We ran DFT-PBEsol on NaH₂PO₃Te (#8) and found that its average distance from the Na site to its 4 nearest neighbors is 2.805 angstrom. When NaInO2 (P4mm) (on the lattice of CuInO2) is calculated with DFT-PBE (remark: doubtful), the average distance from the Na site to its 4 nearest neighbors is 2.392 angstrom. When Ga₂Na₂S₃Se (#6) is calculated with DFT-PBE, the average distance from the Na site to its 4 nearest neighbors is 2.910 angstrom.